Within hybrid DFT (HSE06), the Nb_Hf–F_O center in m-hafnium oxide (charge +1, spin 1/2, on the O site with 3 Hf at a mean 2.08 Å, about C1 symmetry, nucleus: Hf with 7 O at 2.03 to 2.28 Å, 3.35 Å from the atom with the most spin) (remark: hardly checked against measurements for such a metal; the isotropic part lacks core polarization) is found to have an isotropic ¹⁷⁷Hf hyperfine coupling a of 10.5 MHz and an axial ¹⁷⁷Hf hyperfine coupling b (A∥ = a + 2b) of 0.51 MHz.